First-principles data

We ran r2SCAN meta-GGA on Mg2HgS2Te (Imm2) and found that its electron effective mass is 0.21 electron masses.
When TiBr2I2 (No. 65) is calculated with rev-vdW-DF2 (remark: doubtful: the gap is so narrow that the bands may be inverted), the electron effective mass is 0.42 electron masses.
When C16H48Ge4Tl2P2 (No. 2) is calculated with SOGGA, the electron effective mass is 0.56 electron masses.
We ran HSE06 hybrid DFT on Ga2ZnSSe3 (No. 1) and found that its electron effective mass is 0.18 electron masses.
We ran DFT (PBEsol) on Zn2Hg2MgSe5 (No. 20) (remark: doubtful: the gap is so narrow that the bands may be inverted) and found that its electron effective mass is 0.04 electron masses.
We ran DFT (PBEsol) on Zr2La2O7 (No. 227) ((111) in-plane biaxial strain of +1.2%) and found that its electron effective mass is 0.98 electron masses.
We ran r2SCAN meta-GGA on HfLa2CaO6 (No. 187) and found that its electron effective mass is 0.79 electron masses.
We ran r2SCAN meta-GGA on YCa3NP2 (No. 71) (+1.5% [001] uniaxial strain, lateral dimensions fixed) and found that its electron effective mass is 0.30 electron masses.
When CH3Br (No. 36) is calculated with r²SCAN-L, the electron effective mass is 0.85 electron masses.
When Al5BNP3As2 (No. 6) is calculated with HSE06 hybrid DFT, the electron effective mass is 0.36 electron masses.
When Mg2Pb3Se5 (No. 166) is calculated with r2SCAN meta-GGA, the electron effective mass is 0.31 electron masses.
When GaSrSiH (No. 156) is calculated with MS2, the electron effective mass is 0.28 electron masses.
When C28H12F4N4O2S2 (P-1) (at 1 GPa) is calculated with HSE06+D3(BJ) (remark: doubtful), the electron effective mass is 1.55 electron masses.
When AlInSbAs (No. 156) is calculated with r2SCAN meta-GGA, the electron effective mass is 0.05 electron masses.
When TiSn2Ge3Se12 (No. 1) is calculated with DFT (PBEsol), the electron effective mass is 1.23 electron masses.
When SeO2 (No. 15) is calculated with revTPSS, the electron effective mass is 0.67 electron masses.